the bcc Mo(110) / fcc Rh(111) junction, listed from the bottom up, matched at 5:6 surface cells, strained by up to 2.2%, each crystal's close-packed rows turned from the last one's by 19°
functional: RPBE
remark: the same calculation in r2SCAN missed its lab check; an idealized interface
Wa for Rh over Mo: 4.05 J m⁻²

Cu(111) under a methylated silica monolayer that faces it with 4 methyl groups per Si8O12 cell, model low-k film
functional: r2SCAN meta-GGA
remark: not checked against measurements; an idealized interface
work of adhesion: 0.053 J m⁻²

coincidence interface of Al-terminated θ-CuAl2(001) with Ti(0001), 3:15 surface unit cells, twist angle 15°, in-plane strain in Ti of 0.1% and -3.6%
functional: r2SCAN meta-GGA
remark: this method missed its lab check; an idealized interface; the partner is strained, as a thick film wouldn't be; the partner has distorted; the interface was relaxed in a higher electronic state
work of adhesion: 3.26 J m⁻²

fcc Ir(111) / one sheet of 2H-MoS2 / fcc Ir(111) junction, listed from the bottom up, matched at 4:3:4 surface cells, strained by up to 0.7%, each crystal's close-packed rows turned from the last one's by 30° then 30°, the two leads aligned, taking the sheet's zigzag rows
functional: vdW-DF-cx
remark: the same calculation in r2SCAN missed its lab check; an idealized interface
work of adhesion (between the 2H-MoS2 and the upper Ir): 1.53 J/m²